Calculated properties

Formula	System	Method	Remark	¹¹⁵In quadrupolar coupling constant C_Q [MHz]
a-InGaZnO₄ (cooling rate 3 K/ps)	In atom (bonded to 6 O at 2.11 to 2.43 Å), defect-free, melt-quenched sample 4	HSE06 on r²SCAN geometries	such values missed their lab check, which had only other elements; a learned potential made the glass	99